Simulation summary

gallium substituting for hafnium near the interface of amorphous HfO$_{2}$ on amorphous InGaZnO$_{4}$, interface 2, depth 0.6 Å into a-HfO$_{2}$, 8 oxygen neighbors | r2SCAN (remark: one site in one model; involves a charge at which the stack's own anions bond to each other; the same calculation in HSE06 missed its lab check) | defect effective U parameter centered on charge state 0 0.13 eV
Ni$_{3}$Si (trinickel silicide) (Pm-3m), migration of the Mg interstitial | PBEsol on r²SCAN geometries (remark: not checked against measurements) | barrier to long-range 3D migration 1.74 eV | formation energy of the highest transition state for Mg migration, referenced to bulk Mg 5.89 eV
m-hafnium(IV) oxide, Zr incorporated on the Hf sublattice complexed with interstitial N, charge state +1 | r2SCAN | 2-atom average QTAIM charge for the higher-valued of 2 kinds of O site 3.1 Å from the defect centre -1.27 e | net Bader charge of one hafnium atom located 3.1 Å from the centre of the defect 2.65 e | net Bader charge of one hafnium atom located 3.3 Å from the centre of the defect 2.65 e | net Bader charge of one hafnium atom located 3.4 Å from the centre of the defect 2.65 e | net Bader charge of one oxygen atom located 3.5 Å from the centre of the defect -1.35 e | net Bader charge of one hafnium atom located 3.5 Å from the centre of the defect 2.66 e
hexagonal germanium(IV) oxide, F incorporated on the O sublattice complexed with interstitial H, charge 0, atom: Ge with 1 H at 1.49 Å and 3 O at 1.76 to 1.79 Å, 1.5 Å from the defect | PBEsol ΔSCF on r²SCAN geometries (remark: such values missed their lab check) | binding-energy shift of the Ge 2p photoemission peak from its position in the defect-free material -0.49 eV
ordered Ga$_{0.75}$Al$_{0.25}$P (P-43m), Hf incorporated on the Al sublattice, alloy with ordered site occupancies | r²SCAN with HSE06 band edges (remark: such peaks were too low in GaN; this method missed its lab check on levels) | photoluminescence peak energy for radiative recombination of a valence-band hole with the defect in charge state 0 1.60 eV
bare wurtzite ZnO(10-10), surface O atom (bonded to 2 Zn, and to Si of the adsorbate; 0.5 Å above the adsorbate-free surface's top heavy atom) beside the adsorbed product of the step SiH3* → SiH2* + H* (earlier: SiH3(NiPr2) dissociates at its bond to NiPr2), coverage 0.75 per nm² | r²SCAN ΔSCF on r²SCAN+rVV10 geometries (remark: its lab check passed, but had no case like this; the product may have lower forms) | O 1s core-level binding energy (CLBE, from the surface's pre-adsorption vacuum level, aligned to one measured peak) 536.38 eV | O 1s binding energy shift relative to the substrate peak 0.91 eV | O 1s BE shift from the substrate line (initial-state part only) 0.42 eV | final-state contribution to the O 1s core-level shift relative to the substrate peak 0.49 eV
one Sr atom on free-standing monolayer 1T-HfSe2 with two Se vacancies, one in each face and as close as they can be, at the transition state for passing through | r²SCAN+rVV10 (remark: the spin state depends on the k-mesh) | m$_{Hirshfeld}$(Sr) 0.17 μ_B | net magnetic moment (spin) 2 μ_B
hexagonal gallium mononitride, Al incorporated on the Ga sublattice complexed with Ca incorporated on the Ga sublattice, charge -1, atom: Al with 4 N at 1.83 to 1.91 Å, part of the defect | r2SCAN | ground-state q$_{Bader}$(Al) 2.41 e